Calculated properties

Q: What does DFT-r2SCAN give for Ag12 Ca2 Ga5 in R-3m?
A: The Im ε_inter at ħω = 3 eV is 6.7 and the Im ε_inter at ħω = 5 eV is 4.5.

Task: estimate the DFT-r2SCAN result for C2 Lu2 Re1 in Pnma.
Answer: Im ε_inter at ħω = 3 eV 13 and Im ε_inter at ħω = 5 eV 6.8

Q: What does DFT-r2SCAN give for Ag4 In1 Sr5 in P4/mmm?
A: The Im ε_inter at ħω = 0.5 eV is 44, the Im ε_inter at ħω = 0.75 eV is 25, the Im ε_inter at ħω = 1 eV is 13, the Im ε_inter at ħω = 1.25 eV is 8.2, the Im ε_inter at ħω = 1.5 eV is 5.9 and the Im ε_inter at ħω = 2 eV is 8.0.

Task: estimate the DFT-r2SCAN result for Hf1 Ru1 Sn1 in P-62m.
Answer: Im ε_inter at ħω = 0.5 eV 15, Im ε_inter at ħω = 0.75 eV 10, Im ε_inter at ħω = 1 eV 12, Im ε_inter at ħω = 1.25 eV 17, Im ε_inter at ħω = 1.5 eV 15 and Im ε_inter at ħω = 2 eV 18